First-principles data

ordered Ta₀.₅Nb₀.₅Mn₂ [P3̄m1] by r²SCAN => tantalum electric field gradient (Vzz) -8.05 ×10²¹ V/m², (Vxx − Vyy)/Vzz at the Ta site 0.88, absolute value of eQV_zz/h at the tantalum nucleus 617 MHz, highest-frequency Ta NQR line 121 MHz, niobium electric field gradient (Vzz) -3.59 ×10²¹ V/m², (Vxx − Vyy)/Vzz at the Nb site 0.66
LaSc₄Mg₅ [P4/mmm] by r²SCAN => lanthanum electric field gradient (Vzz) -13.3 ×10²¹ V/m², (Vxx − Vyy)/Vzz at the La site 0.02, absolute value of eQV_zz/h at the lanthanum nucleus 66.3 MHz, highest-frequency La NQR line 14.2 MHz
BaRh₂B₂ [Fddd] by r²SCAN => barium electric field gradient (Vzz) -9.66 ×10²¹ V/m², (Vxx − Vyy)/Vzz at the Ba site 0.61, absolute value of eQV_zz/h at the barium nucleus 55.1 MHz, highest-frequency Ba NQR line 29.2 MHz, rhodium electric field gradient (Vzz) 11.6 ×10²¹ V/m², (Vxx − Vyy)/Vzz at the Rh site 0.28
La₂ScSbO₇ [Imma] by r²SCAN => scandium electric field gradient (Vzz) 3.21 ×10²¹ V/m², (Vxx − Vyy)/Vzz at the Sc site 0.95, absolute value of eQV_zz/h at the scandium nucleus 17.1 MHz, highest-frequency Sc NQR line 3.30 MHz, antimony electric field gradient (Vzz) 12.1 ×10²¹ V/m², (Vxx − Vyy)/Vzz at the Sb site 0.26
ScZrPt₂ [Cmcm] by r²SCAN => scandium electric field gradient (Vzz) -1.19 ×10²¹ V/m², (Vxx − Vyy)/Vzz at the Sc site 0.52, absolute value of eQV_zz/h at the scandium nucleus 6.32 MHz, highest-frequency Sc NQR line 1.32 MHz, zirconium electric field gradient (Vzz) -1.35 ×10²¹ V/m², (Vxx − Vyy)/Vzz at the Zr site 0.94
YPd₄Ga₂ [P4₂/mnm] by r²SCAN => yttrium electric field gradient (Vzz) 3.48 ×10²¹ V/m², (Vxx − Vyy)/Vzz at the Y site 0.04, palladium electric field gradient (Vzz) -4.31 ×10²¹ V/m², (Vxx − Vyy)/Vzz at the Pd site 0.14, absolute value of eQV_zz/h at the palladium nucleus 68.9 MHz, highest-frequency Pd NQR line 20.6 MHz
ordered Ba₀.₂Sr₀.₂Ca₀.₆ [Cmcm] by r²SCAN => barium electric field gradient (Vzz) 1.26 ×10²¹ V/m², (Vxx − Vyy)/Vzz at the Ba site 0.61, absolute value of eQV_zz/h at the barium nucleus 7.20 MHz, highest-frequency Ba NQR line 3.82 MHz, strontium electric field gradient (Vzz) 2.25 ×10²¹ V/m², (Vxx − Vyy)/Vzz at the Sr site 0.31
Ag₂Zn₂Sn [P4/mbm] by r²SCAN => tin electric field gradient (Vzz) -9.45 ×10²¹ V/m², (Vxx − Vyy)/Vzz at the Sn site 0.00
V₁₂Au₃Si [Pmmm] by r²SCAN => silicon electric field gradient (Vzz) -1.22 ×10²¹ V/m², (Vxx − Vyy)/Vzz at the Si site 0.48
La₃SbTe₂ [P3̄m1] by r2SCAN+rVV10 => antimony electric field gradient (Vzz) 1.58 ×10²¹ V/m², (Vxx − Vyy)/Vzz at the Sb site 0.00, absolute value of eQV_zz/h at the antimony nucleus 20.7 MHz, highest-frequency Sb NQR line 6.21 MHz, tellurium electric field gradient (Vzz) -0.76 ×10²¹ V/m², (Vxx − Vyy)/Vzz at the Te site 0.00
C₂H₁₁N₂O₄P [P2₁/c] by r2SCAN+rVV10 => phosphorus electric field gradient (Vzz) 3.32 ×10²¹ V/m², (Vxx − Vyy)/Vzz at the P site 0.25
ScNiRh [Imma] by r²SCAN => scandium electric field gradient (Vzz) -0.62 ×10²¹ V/m², (Vxx − Vyy)/Vzz at the Sc site 0.95, absolute value of eQV_zz/h at the scandium nucleus 3.28 MHz, highest-frequency Sc NQR line 0.635 MHz, nickel electric field gradient (Vzz) -2.27 ×10²¹ V/m², (Vxx − Vyy)/Vzz at the Ni site 0.34
YbAgBi [P6₃mc] by r2SCAN+rVV10 => silver electric field gradient (Vzz) 1.54 ×10²¹ V/m², (Vxx − Vyy)/Vzz at the Ag site 0.00, bismuth electric field gradient (Vzz) -0.66 ×10²¹ V/m², (Vxx − Vyy)/Vzz at the Bi site 0.00, absolute value of eQV_zz/h at the bismuth nucleus 6.78 MHz, highest-frequency Bi NQR line 1.13 MHz
Sr2Ca2Mn3TiO12 [Pm] by r2SCAN+U => titanium electric field gradient (Vzz) -2.97 ×10²¹ V/m², (Vxx − Vyy)/Vzz at the Ti site 0.23, absolute value of eQV_zz/h at the titanium nucleus 17.7 MHz, highest-frequency Ti NQR line 3.78 MHz
Mg₂PdGa₂ [C2/m] by r²SCAN => palladium electric field gradient (Vzz) -3.65 ×10²¹ V/m², (Vxx − Vyy)/Vzz at the Pd site 0.87, absolute value of eQV_zz/h at the palladium nucleus 58.2 MHz, highest-frequency Pd NQR line 15.7 MHz
Dy₂Te₄SO₁₄ [P1̄] by r²SCAN => sulfur electric field gradient (Vzz) -1.37 ×10²¹ V/m², (Vxx − Vyy)/Vzz at the S site 0.57, absolute value of eQV_zz/h at the sulfur nucleus 2.30 MHz, highest-frequency S NQR line 1.21 MHz
CsTl2RhF6 [P21/c] by r²SCAN => rhodium electric field gradient (Vzz) 1.89 ×10²¹ V/m², (Vxx − Vyy)/Vzz at the Rh site 0.47
CoAm₂(SO₄)₂(TeO₃)₂ [P1̄] by r2SCAN+U => cobalt electric field gradient (Vzz) 10.1 ×10²¹ V/m², (Vxx − Vyy)/Vzz at the Co site 0.45, absolute value of eQV_zz/h at the cobalt nucleus 103 MHz, highest-frequency Co NQR line 21.6 MHz, tellurium electric field gradient (Vzz) -48.0 ×10²¹ V/m², (Vxx − Vyy)/Vzz at the Te site 0.12
Tl₂ZnGeTe₄ [I4̄2m] by r2SCAN+rVV10 => germanium electric field gradient (Vzz) 0.30 ×10²¹ V/m², (Vxx − Vyy)/Vzz at the Ge site 0.00, absolute value of eQV_zz/h at the germanium nucleus 1.43 MHz, highest-frequency Ge NQR line 0.238 MHz, tellurium electric field gradient (Vzz) 44.3 ×10²¹ V/m², (Vxx − Vyy)/Vzz at the Te site 0.35
Na₃Tl₃PbCl₈ [R3̄m] by r2SCAN+rVV10 => lead electric field gradient (Vzz) 3.03 ×10²¹ V/m², (Vxx − Vyy)/Vzz at the Pb site 0.00
KNa2 [P63/mmc] by r²SCAN => potassium electric field gradient (Vzz) -0.07 ×10²¹ V/m², (Vxx − Vyy)/Vzz at the K site 0.00, absolute value of eQV_zz/h at the potassium nucleus 0.096 MHz, highest-frequency K NQR line 0.048 MHz
Bi₂CoTiO₆ [P2₁/c] by r2SCAN+U => bismuth electric field gradient (Vzz) -13.0 ×10²¹ V/m², (Vxx − Vyy)/Vzz at the Bi site 0.52, absolute value of eQV_zz/h at the bismuth nucleus 132 MHz, highest-frequency Bi NQR line 21.6 MHz, cobalt electric field gradient (Vzz) 10.4 ×10²¹ V/m², (Vxx − Vyy)/Vzz at the Co site 0.29
La₃Pd₂PtSn₃ [P6̄2m] by r²SCAN => lanthanum electric field gradient (Vzz) 3.40 ×10²¹ V/m², (Vxx − Vyy)/Vzz at the La site 0.70, absolute value of eQV_zz/h at the lanthanum nucleus 16.9 MHz, highest-frequency La NQR line 3.43 MHz, palladium electric field gradient (Vzz) 15.9 ×10²¹ V/m², (Vxx − Vyy)/Vzz at the Pd site 0.00
V₆NiSb [Pm3̄] by r²SCAN => vanadium electric field gradient (Vzz) -2.48 ×10²¹ V/m², (Vxx − Vyy)/Vzz at the V site 0.17, absolute value of eQV_zz/h at the vanadium nucleus 3.12 MHz, highest-frequency V NQR line 0.667 MHz, nickel electric field gradient (Vzz) 0.00 ×10²¹ V/m², antimony electric field gradient (Vzz) 0.00 ×10²¹ V/m²
ordered K₀.₅Li₀.₅YTe₂ [Cmcm] by r2SCAN+rVV10 => potassium electric field gradient (Vzz) 0.88 ×10²¹ V/m², (Vxx − Vyy)/Vzz at the K site 0.41, absolute value of eQV_zz/h at the potassium nucleus 1.28 MHz, highest-frequency K NQR line 0.657 MHz, lithium electric field gradient (Vzz) -0.054 ×10²¹ V/m², (Vxx − Vyy)/Vzz at the Li site 0.92
LuNiOsSi2 [I-4m2] by r²SCAN => lutetium electric field gradient (Vzz) -9.07 ×10²¹ V/m², (Vxx − Vyy)/Vzz at the Lu site 0.00, absolute value of eQV_zz/h at the lutetium nucleus 766 MHz, highest-frequency Lu NQR line 164 MHz, nickel electric field gradient (Vzz) -1.99 ×10²¹ V/m², (Vxx − Vyy)/Vzz at the Ni site 0.00
Cs₃SnF₇ [P4/mbm] by r²SCAN => tin electric field gradient (Vzz) 1.70 ×10²¹ V/m², (Vxx − Vyy)/Vzz at the Sn site 0.37
AgHfGeO5 [C2/c] by r²SCAN => germanium electric field gradient (Vzz) 5.06 ×10²¹ V/m², (Vxx − Vyy)/Vzz at the Ge site 0.28, absolute value of eQV_zz/h at the germanium nucleus 24.0 MHz, highest-frequency Ge NQR line 3.97 MHz
La2CoGe [P21/m] by r²SCAN => cobalt electric field gradient (Vzz) 11.6 ×10²¹ V/m², (Vxx − Vyy)/Vzz at the Co site 0.78, absolute value of eQV_zz/h at the cobalt nucleus 117 MHz, highest-frequency Co NQR line 23.5 MHz, germanium electric field gradient (Vzz) 1.78 ×10²¹ V/m², (Vxx − Vyy)/Vzz at the Ge site 0.21
Y₂GaSb [Cmcm] by r2SCAN+rVV10 => gallium electric field gradient (Vzz) -5.16 ×10²¹ V/m², (Vxx − Vyy)/Vzz at the Ga site 0.61, absolute value of eQV_zz/h at the gallium nucleus 21.3 MHz, highest-frequency Ga NQR line 11.3 MHz, antimony electric field gradient (Vzz) -1.74 ×10²¹ V/m², (Vxx − Vyy)/Vzz at the Sb site 0.28
BaAg₂Zn [R3̄m] by r²SCAN => zinc electric field gradient (Vzz) 6.88 ×10²¹ V/m², (Vxx − Vyy)/Vzz at the Zn site 0.00, absolute value of eQV_zz/h at the zinc nucleus 20.3 MHz, highest-frequency Zn NQR line 6.08 MHz
AlBC [P6̄m2] by r²SCAN => aluminum electric field gradient (Vzz) 1.34 ×10²¹ V/m², (Vxx − Vyy)/Vzz at the Al site 0.00, absolute value of eQV_zz/h at the aluminum nucleus 4.73 MHz, highest-frequency Al NQR line 1.42 MHz, boron electric field gradient (Vzz) 3.41 ×10²¹ V/m², (Vxx − Vyy)/Vzz at the B site 0.00